Calculated properties

[DFT-r2SCAN] amorphous In-Ga-Zn-O (In:Ga:Zn = 3:2:1), Ga atom (bonded to 4 O; 3.98 Å from the defect) at an O vacancy holding one H (charge +1; as H on metal; the missing O was bonded to 1 In, 2 Ga and 1 Zn; nearest metals Ga at 1.9 Å, In at 2.4 Å, Zn at 2.5 Å, Ga at 2.6 Å and Ga at 3.5 Å) (remark: not checked against measurements; a learned potential made the glass; without the cell's charged background, about 0.2 eV higher per unit of positive charge; with the core hole its sign may differ): initial-state Ga 1s core-level binding energy shift relative to the Ga average in the defect-free film = -0.01 eV, initial-state Ga 1s core-level binding energy shift relative to the same atom in the defect-free structure = 0.01 eV